Relaxed structures from a DFT study of an O vacancy near the interface of amorphous Hf0.5Zr0.5O2 on amorphous SiO2

They can include metastable forms and reference structures, such as a clean host or a free molecule. Learned potentials proposed many of the starting structures, and made any amorphous part.

A reaction's end (H2Hf20O149Si35Zr20, charge +2), relaxed in r2SCAN:
226
Lattice="11 0 0 0 11 0 0 0 24.4819" pbc="T T T"
O 7.064 3.694 0.1
Hf 8.044 7.353 0.086
Si 8.016 2.366 0.186
Zr 3.272 10.748 0.236
O 0.763 8.658 0.424
O 1.217 3.287 0.558
O 7.049 1.244 0.935
Hf 4.34 7.595 0.915
O 9.341 2.796 1.066
Zr 10.642 4.681 1.132
O 6.267 7.979 1.243
Hf 10.797 10.257 1.212
O 1.568 0.253 1.306
O 8.728 5.804 1.371
O 9.065 8.714 1.38
Zr 7.304 10.084 1.475
O 3.978 0.846 1.876
O 9.133 0.167 1.994
O 3.338 9.204 1.955
Zr 2.26 2.138 2.069
O 0.625 5.975 2.337
O 4.237 3.315 2.45
O 3.452 6.681 2.494
Hf 5.713 1.92 2.655
O 7.426 2.978 2.95
O 0.273 9.116 2.938
O 5.858 10.795 2.914
O 0.306 1.705 3.034
Hf 7.878 4.958 3.045
Hf 9.331 1.931 3.088
O 9.83 4.181 3.218
Hf 1.738 7.685 3.267
O 7.626 9.205 3.331
O 1.81 3.674 3.442
Zr 9.411 8.3 3.425
O 5.936 5.461 3.529
Zr 3.71 10.467 3.54
Zr 3.897 4.968 3.624
O 2.631 1.093 3.986
O 8.332 6.649 4.148
O 8.28 0.648 4.388
Zr 0.386 5.084 4.367
O 10.986 7.192 4.544
O 5.466 1.694 4.633
O 2.739 8.801 4.604
O 2.231 6.042 4.666
Zr 6.721 10.202 4.849
Hf 1.183 2.091 5.009
O 10.053 2.412 5.211
O 4.714 10.222 5.245
O 7.601 4.433 5.347
O 3.934 3.933 5.399
O 6.199 8.262 5.429
O 9.351 9.095 5.378
Zr 6.572 6.301 5.452
O 0.373 0.246 5.651
O 4.546 6.343 5.683
O 1.293 3.956 5.898
Zr 9.306 0.41 6.109
O 10.176 5.365 6.07
Hf 4.201 8.409 6.21
Hf 4.521 2.201 6.3
Zr 9.907 7.386 6.363
Zr 9.006 3.7 6.503
O 2.5 1.687 6.653
Hf 2.796 5.231 6.651
O 7.4 10.667 6.732
O 8.005 6.742 7.038
Zr 1.015 10.11 7.138
O 8.47 1.874 7.23
O 2.954 9.809 7.31
O 0.514 8.095 7.389
O 4.971 0.599 7.539
O 3.133 7.09 7.539
O 5.986 2.898 7.595
O 9.978 10.367 7.813
O 3.452 3.774 8.023
O 5.162 8.723 7.985
Zr 6.866 0.974 8.234
O 0.065 2.972 8.194
O 1.25 5.546 8.196
O 8.873 4.347 8.432
O 5.658 5.761 8.406
Zr 1.909 2.27 8.556
O 1.145 0.326 8.751
Hf 7.685 5.996 8.911
Hf 4.067 10.443 8.971
Hf 1.797 7.367 9.078
Hf 5.184 3.886 9.241
Zr 10.812 4.613 9.305
O 9.631 6.539 9.488
Hf 4.901 7.431 9.462
O 3.47 1.396 9.575
O 6.13 10.454 9.597
O 8.492 1.044 9.741
O 3.221 8.699 9.715
Zr 10.25 10.784 9.787
O 6.981 7.557 9.953
O 0.474 8.84 9.983
O 6.022 2.151 10.141
O 3.391 6.169 10.1
O 6.976 4.5 10.18
O 1.407 3.608 10.429
Hf 8.001 2.797 10.702
O 0.906 6.293 10.812
O 9.086 9.29 10.789
O 9.804 3.735 11.006
O 4.074 3.788 11.016
Zr 10.309 7.632 10.972
Zr 7.067 9.449 11.014
O 10.955 1.01 11.11
O 4.01 10.695 11.347
O 5.185 8.38 11.396
Hf 4.226 1.776 11.492
Hf 2.578 5.093 11.586
H 7.926 6.092 11.761
Hf 0.282 2.702 11.996
H 8.503 5.663 11.959
Si 4.208 9.372 12.244
O 7.245 10.892 12.315
O 2.416 2.038 12.423
O 7.884 2.401 12.584
O 2.872 8.721 12.893
O 5.418 1.661 13.038
O 3.494 5.91 13.145
O 9.923 7.285 13.091
Si 6.957 1.212 13.21
O 1.017 4.412 13.152
O 7.405 8.248 13.271
O 5.144 9.732 13.555
O 0.349 1.896 13.838
Si 1.899 1.5 13.905
Si 8.491 7.32 14.033
O 2.127 10.927 13.968
Si 6.123 8.702 14.303
Si 2.264 9.377 14.257
O 9.683 4.159 14.395
O 7.839 5.923 14.434
O 0.782 8.765 14.439
Si 4.34 6.022 14.507
O 5.373 7.306 14.531
Si 0.274 4.56 14.621
Si 10.806 7.544 14.582
O 7.356 0.936 14.742
O 5.117 4.606 14.712
O 2.8 2.241 14.991
O 0.466 6.164 14.95
Si 8.454 4.689 15.337
O 9.378 7.905 15.284
O 6.971 9.43 15.473
O 3.15 9.143 15.572
O 7.232 3.759 15.855
O 3.474 6.237 15.872
Si 7.646 10.886 15.915
O 0.743 3.854 15.98
Si 5.609 3.861 16.078
O 9.223 10.946 16.303
O 4.959 2.395 16.356
Si 3.4 1.961 16.467
O 9.227 5.272 16.614
O 3.054 0.438 16.849
O 0.319 1.414 16.983
Si 3.341 9.87 17.019
O 6.93 0.293 17.292
Si 0.923 2.909 17.285
O 5.06 4.754 17.334
Si 4.172 6.125 17.342
O 2.53 2.843 17.514
O 4.841 9.828 17.516
Si 9.985 0.671 17.555
O 5.256 7.292 17.618
Si 8.957 5.695 18.145
O 2.438 9.04 18.059
O 7.604 6.512 18.217
O 9.146 1.85 18.319
Si 6.133 10.322 18.291
O 3.035 6.404 18.462
O 0.19 3.445 18.633
O 10.194 6.604 18.608
Si 6.434 7.453 18.715
O 6.955 8.982 18.678
O 10.294 10.559 18.689
O 8.757 4.368 19.027
Si 2.619 7.84 19.146
Si 9.707 3.087 19.22
O 5.844 0.153 19.633
O 1.215 7.659 19.855
Si 10.679 7.257 19.997
O 5.96 7.024 20.208
Si 9.83 10.202 20.206
O 3.711 8.315 20.259
O 9.848 8.598 20.368
O 8.338 10.731 20.528
Si 6.923 0.465 20.791
O 9.656 2.764 20.817
O 7.145 2.051 20.894
O 10.479 6.155 21.176
Si 4.761 7.497 21.197
O 10.871 10.924 21.225
Si 8.314 2.786 21.735
O 3.949 6.246 21.818
O 7.8 4.269 22.112
O 6.265 10.96 22.172
O 5.411 8.457 22.353
O 1.083 7.482 22.629
Si 0.422 0.333 22.676
O 0.999 1.865 22.692
Si 10.701 6.575 22.727
O 5.203 4.19 22.822
O 2.601 4.106 22.893
Si 3.887 5.125 23
O 1.721 10.271 23
Si 6.104 9.699 23.133
O 8.501 1.996 23.158
O 9.467 7.444 23.247
Si 6.699 4.603 23.261
Si 1.965 2.802 23.616
O 6.791 6.15 23.632
Si 1.615 8.657 23.561
O 10.849 5.346 23.78
O 10.424 0.018 23.88
O 7.5 9.326 23.881
O 3.188 8.61 23.965
O 3.079 1.789 24.241
O 3.941 5.922 24.405
O 5.244 10.186 24.447

A reaction's end (H2Hf20O149Si35Zr20, charge +2), relaxed in HSE06:
226
Lattice="11 0 0 0 11 0 0 0 24.4819" pbc="T T T"
O 7.042 3.721 0.109
Hf 8.025 7.381 0.112
Si 7.996 2.404 0.215
Zr 3.284 10.763 0.257
O 0.768 8.695 0.454
O 1.201 3.295 0.562
Hf 4.331 7.598 0.918
O 7.036 1.282 0.964
O 9.31 2.833 1.104
Zr 10.632 4.674 1.141
O 6.244 8.023 1.234
Hf 10.792 10.302 1.234
O 1.578 0.266 1.312
O 9.039 8.759 1.371
O 8.719 5.878 1.47
Zr 7.274 10.11 1.476
O 3.97 0.881 1.904
O 3.381 9.251 1.932
O 9.091 0.173 1.983
Zr 2.233 2.131 2.077
O 0.655 5.921 2.313
O 4.224 3.364 2.52
O 3.442 6.697 2.5
Hf 5.682 1.949 2.711
O 0.231 9.114 2.933
O 5.84 10.807 2.936
O 0.24 1.627 3.02
O 7.397 3.02 2.993
Hf 9.281 1.923 3.094
Hf 7.898 4.987 3.135
O 9.822 4.176 3.231
Hf 1.683 7.665 3.256
O 7.57 9.177 3.304
O 1.694 3.591 3.442
Zr 9.365 8.307 3.386
Zr 3.704 10.473 3.532
O 5.966 5.505 3.598
Zr 3.965 5.04 3.664
O 2.573 1.052 3.97
Zr 0.393 5.04 4.339
O 8.341 6.675 4.284
O 8.215 0.628 4.375
O 10.953 7.155 4.446
O 2.731 8.78 4.56
O 5.392 1.685 4.667
O 2.211 6.012 4.656
Zr 6.689 10.155 4.845
Hf 1.127 2.04 4.984
O 9.991 2.379 5.212
O 4.688 10.18 5.24
O 9.3 9.1 5.311
O 3.895 3.899 5.383
O 7.61 4.443 5.415
O 6.176 8.224 5.476
O 4.519 6.314 5.605
Zr 6.56 6.273 5.577
O 0.284 0.223 5.654
O 1.256 3.904 5.873
O 10.171 5.337 6.024
Zr 9.209 0.421 6.102
Zr 9.83 7.346 6.225
Hf 4.159 8.375 6.168
Hf 4.46 2.19 6.349
Zr 9.029 3.685 6.536
O 2.436 1.631 6.65
Hf 2.757 5.151 6.609
O 7.319 10.699 6.713
O 8.058 6.764 7.085
O 8.395 1.885 7.228
Zr 0.879 10.12 7.153
O 0.434 8.065 7.253
O 2.8 9.67 7.394
O 3.169 6.998 7.485
O 4.885 0.556 7.576
O 5.904 2.883 7.64
O 9.87 10.337 7.777
O 3.419 3.696 8.004
O 5.091 8.714 7.965
O 1.221 5.525 8.106
O 0.058 3.001 8.184
O 5.774 5.751 8.245
Zr 6.767 0.993 8.25
Zr 1.871 2.223 8.54
O 8.882 4.339 8.462
O 0.966 0.38 8.711
Hf 1.723 7.399 8.811
Hf 7.728 5.99 8.948
Hf 4.018 10.329 8.982
Hf 5.106 3.983 9.298
Zr 10.832 4.606 9.329
Hf 4.913 7.358 9.422
O 3.353 1.261 9.589
O 6.072 10.436 9.633
O 8.428 1.077 9.716
O 9.646 6.455 9.665
O 3.195 8.488 9.736
Zr 10.121 10.836 9.746
O 0.451 8.891 9.758
O 6.956 7.559 9.921
O 3.768 5.793 10.009
O 5.967 2.182 10.121
O 6.926 4.565 10.238
O 1.398 3.571 10.419
O 1.099 6.327 10.585
Hf 7.951 2.841 10.69
O 9.093 9.257 10.769
Zr 10.459 7.737 10.913
O 9.812 3.662 10.984
Zr 7.043 9.385 11.012
O 10.897 0.919 11.135
O 4.014 3.631 11.086
O 5.129 8.319 11.384
O 3.882 10.567 11.352
Hf 4.186 1.655 11.474
Hf 2.611 5.046 11.498
Hf 0.282 2.621 11.982
H 9.034 6.588 12.303
Si 4.189 9.298 12.278
O 7.298 10.852 12.256
O 2.378 1.887 12.453
O 7.83 2.387 12.549
H 1.502 8.016 12.664
O 0.539 7.776 12.766
O 5.407 1.528 12.997
O 0.964 4.357 13.097
O 3.437 5.912 13.089
O 7.298 8.175 13.072
O 2.895 8.71 13.119
Si 6.964 1.151 13.158
O 5.186 9.705 13.513
Si 8.426 7.12 13.566
O 0.312 1.887 13.851
Si 1.846 1.438 13.952
O 1.981 10.858 14.128
Si 6.155 8.639 14.232
O 9.606 4.136 14.387
O 7.784 5.93 14.392
Si 4.296 6.022 14.447
Si 0.137 7.582 14.39
O 9.568 7.943 14.354
O 5.359 7.272 14.451
Si 0.207 4.504 14.558
Si 2.401 9.399 14.556
O 7.411 0.868 14.675
O 5.04 4.599 14.677
O 0.358 6.1 14.855
O 2.77 2.17 15.023
O 1.091 8.626 15.102
Si 8.405 4.726 15.319
O 7.061 9.331 15.372
O 3.497 9.347 15.715
O 7.181 3.806 15.841
O 3.452 6.314 15.811
O 0.676 3.832 15.932
Si 7.625 10.818 15.858
Si 5.563 3.915 16.061
O 4.912 2.468 16.387
O 9.157 10.901 16.388
Si 3.369 2.01 16.516
O 9.149 5.369 16.582
O 3.09 0.517 17.03
O 0.266 1.42 16.985
O 6.727 0.23 17.117
Si 3.367 9.959 17.225
Si 0.859 2.926 17.258
O 5.038 4.851 17.285
Si 4.174 6.232 17.275
O 2.461 2.916 17.502
O 5.278 7.389 17.515
Si 9.963 0.653 17.591
O 4.71 9.85 18.031
Si 8.883 5.697 18.139
O 2.321 9.071 18.062
O 7.537 6.511 18.261
Si 6.165 10.374 18.345
O 9.117 1.809 18.378
O 3.066 6.493 18.416
O 0.121 3.472 18.591
O 10.109 6.586 18.649
O 7.024 9.032 18.632
Si 6.408 7.532 18.671
O 10.326 10.558 18.72
O 8.678 4.334 18.959
Si 2.561 7.869 19.143
Si 9.664 3.096 19.216
O 6.053 0.311 19.62
O 1.175 7.572 19.83
Si 10.636 7.235 20.018
O 5.868 7.148 20.147
Si 9.897 10.21 20.245
O 3.588 8.353 20.309
O 9.868 8.609 20.397
O 8.444 10.784 20.63
Si 7.04 0.537 20.85
O 9.683 2.855 20.828
O 7.211 2.121 20.974
O 10.447 6.162 21.219
Si 4.698 7.56 21.187
O 10.973 10.915 21.233
Si 8.374 2.871 21.79
O 3.954 6.274 21.818
O 7.841 4.344 22.163
O 6.303 10.987 22.165
O 5.378 8.512 22.333
Si 0.472 0.348 22.694
O 1.038 1.88 22.696
O 1.054 7.518 22.658
O 5.218 4.224 22.796
Si 10.678 6.605 22.759
O 2.619 4.118 22.907
Si 3.898 5.147 22.992
O 1.76 10.29 23.041
Si 6.097 9.732 23.121
O 8.55 2.068 23.203
Si 6.697 4.64 23.278
O 9.444 7.469 23.271
Si 1.981 2.821 23.635
Si 1.615 8.678 23.592
O 6.768 6.177 23.673
O 10.817 5.379 23.817
O 10.457 0.039 23.881
O 7.474 9.343 23.889
O 3.186 8.613 23.986
O 3.078 1.814 24.288
O 3.948 5.929 24.401
O 5.238 10.251 24.418

A reaction's end (H2Hf20O149Si35Zr20, charge +2), relaxed in HSE06:
226
Lattice="11 0 0 0 11 0 0 0 24.4819" pbc="T T T"
O 7.046 3.683 0.105
Hf 8.033 7.357 0.097
Si 8.004 2.365 0.194
Zr 3.268 10.75 0.253
O 0.757 8.668 0.428
O 1.198 3.283 0.568
O 7.046 1.243 0.95
Hf 4.334 7.599 0.918
O 9.325 2.803 1.07
Zr 10.628 4.681 1.13
O 6.257 7.997 1.243
Hf 10.794 10.262 1.214
O 1.567 0.25 1.319
O 8.727 5.805 1.384
O 9.044 8.72 1.392
Zr 7.3 10.087 1.486
O 3.967 0.855 1.889
O 3.361 9.226 1.946
O 9.125 0.166 1.992
Zr 2.244 2.131 2.076
O 0.631 5.946 2.331
O 4.225 3.329 2.469
O 3.445 6.684 2.494
Hf 5.698 1.926 2.659
O 0.256 9.104 2.931
O 5.855 10.804 2.916
O 0.291 1.694 3.037
O 7.417 2.982 2.957
Hf 9.32 1.927 3.085
Hf 7.878 4.957 3.058
O 9.826 4.179 3.216
Hf 1.722 7.674 3.267
O 7.623 9.226 3.34
O 1.788 3.649 3.449
Zr 9.4 8.316 3.43
O 5.933 5.478 3.535
Zr 3.704 10.472 3.537
Zr 3.909 4.98 3.628
O 2.611 1.081 3.981
O 8.32 6.67 4.142
Zr 0.396 5.072 4.344
O 8.28 0.646 4.395
O 10.981 7.178 4.514
O 5.445 1.696 4.633
O 2.742 8.801 4.577
O 2.232 6.034 4.657
Zr 6.708 10.215 4.844
Hf 1.171 2.086 5.005
O 10.039 2.411 5.214
O 4.707 10.215 5.227
O 7.596 4.461 5.34
O 3.926 3.945 5.393
Zr 6.577 6.335 5.438
O 6.197 8.28 5.433
O 9.365 9.078 5.376
O 0.354 0.253 5.672
O 4.559 6.351 5.683
O 1.282 3.958 5.89
O 10.17 5.359 6.017
Zr 9.29 0.436 6.118
Hf 4.186 8.411 6.201
Hf 4.507 2.213 6.301
Zr 9.907 7.369 6.328
Zr 8.998 3.718 6.477
Hf 2.781 5.225 6.644
O 2.491 1.698 6.653
O 7.397 10.692 6.716
O 8.014 6.746 7.032
Zr 0.982 10.108 7.146
O 8.455 1.9 7.225
O 2.923 9.804 7.3
O 0.478 8.096 7.375
O 4.965 0.604 7.529
O 3.108 7.087 7.518
O 5.976 2.892 7.593
O 9.966 10.393 7.812
O 3.45 3.767 8.016
O 5.136 8.722 7.979
Zr 6.853 0.979 8.22
O 0.085 2.972 8.228
O 1.232 5.549 8.201
O 8.92 4.396 8.378
O 5.655 5.762 8.438
Zr 1.911 2.263 8.549
O 1.132 0.327 8.745
Hf 7.691 5.997 8.908
Hf 4.056 10.439 8.952
Hf 1.792 7.368 9.069
Hf 5.189 3.881 9.238
Zr 10.814 4.611 9.317
Hf 4.896 7.437 9.467
O 3.455 1.389 9.577
O 9.608 6.516 9.567
O 6.126 10.456 9.569
O 8.475 1.02 9.725
O 3.219 8.699 9.707
Zr 10.249 10.781 9.781
O 6.974 7.567 9.937
O 0.464 8.84 9.964
O 6.015 2.144 10.136
O 7.01 4.465 10.137
O 3.383 6.18 10.101
O 1.406 3.618 10.445
Hf 8 2.758 10.706
O 0.908 6.309 10.812
O 9.09 9.289 10.778
O 9.799 3.703 10.986
O 4.074 3.789 11.008
Zr 10.318 7.645 10.982
Zr 7.071 9.457 10.971
O 10.928 1.004 11.104
O 4.017 10.698 11.348
O 5.2 8.404 11.389
Hf 4.221 1.774 11.489
Hf 2.575 5.1 11.582
H 7.825 6.058 11.81
Hf 0.285 2.692 11.993
H 8.414 5.641 11.997
Si 4.223 9.384 12.249
O 7.223 10.868 12.295
O 2.411 2.03 12.43
O 7.887 2.363 12.583
O 2.89 8.728 12.893
O 5.421 1.65 13.027
O 9.914 7.266 13.082
Si 6.952 1.182 13.201
O 0.992 4.402 13.156
O 3.488 5.895 13.153
O 7.405 8.237 13.27
O 5.147 9.727 13.568
O 0.344 1.891 13.834
Si 1.889 1.491 13.907
Si 8.489 7.312 14.03
O 2.105 10.918 13.962
Si 6.129 8.689 14.297
Si 2.26 9.373 14.25
O 9.666 4.15 14.422
O 7.838 5.924 14.45
O 0.785 8.738 14.395
Si 4.338 6.017 14.51
O 5.372 7.298 14.52
Si 0.257 4.545 14.627
Si 10.805 7.528 14.568
O 7.359 0.898 14.727
O 5.11 4.604 14.723
O 0.452 6.149 14.95
O 2.788 2.218 15
O 9.385 7.904 15.267
Si 8.441 4.692 15.358
O 6.978 9.405 15.47
O 3.115 9.15 15.583
O 7.219 3.765 15.87
O 3.484 6.244 15.878
Si 7.644 10.863 15.911
O 0.732 3.846 15.987
Si 5.596 3.86 16.087
O 9.214 10.937 16.317
O 4.942 2.398 16.362
Si 3.389 1.955 16.477
O 9.207 5.283 16.632
O 3.052 0.436 16.872
O 0.304 1.412 16.984
Si 3.325 9.868 17.03
O 6.911 0.276 17.273
Si 0.911 2.902 17.291
O 5.046 4.747 17.342
Si 4.173 6.124 17.349
O 2.515 2.836 17.519
O 4.827 9.81 17.518
Si 9.978 0.667 17.561
O 5.265 7.275 17.634
O 2.431 9.04 18.075
Si 8.953 5.692 18.167
O 9.141 1.842 18.327
O 7.608 6.511 18.265
Si 6.12 10.313 18.283
O 3.034 6.409 18.461
O 0.181 3.43 18.641
O 10.192 6.594 18.63
Si 6.431 7.451 18.737
O 6.941 8.98 18.683
O 10.302 10.563 18.697
O 8.756 4.357 19.032
Si 9.7 3.076 19.228
Si 2.617 7.835 19.154
O 5.849 0.158 19.617
O 1.217 7.642 19.861
Si 10.681 7.255 20.01
O 5.954 7.035 20.228
Si 9.838 10.205 20.21
O 3.703 8.306 20.272
O 9.862 8.604 20.37
O 8.344 10.729 20.521
Si 6.925 0.453 20.779
O 9.64 2.759 20.825
O 7.139 2.037 20.903
O 10.474 6.166 21.196
Si 4.75 7.494 21.212
O 10.874 10.925 21.233
Si 8.3 2.778 21.743
O 3.943 6.238 21.823
O 7.782 4.257 22.119
O 6.264 10.931 22.148
O 5.395 8.445 22.376
O 1.07 7.498 22.641
Si 0.43 0.337 22.68
O 1.01 1.866 22.695
Si 10.693 6.59 22.743
O 5.194 4.191 22.83
O 2.599 4.102 22.915
Si 3.881 5.125 23.009
O 1.725 10.277 23.01
Si 6.092 9.697 23.135
O 8.487 1.996 23.168
Si 6.689 4.596 23.27
O 9.456 7.451 23.259
Si 1.958 2.801 23.634
Si 1.61 8.668 23.569
O 6.793 6.136 23.651
O 10.842 5.364 23.799
O 10.435 0.026 23.883
O 7.481 9.331 23.897
O 3.177 8.619 23.982
O 3.061 1.791 24.275
O 3.939 5.929 24.405
O 5.225 10.213 24.427
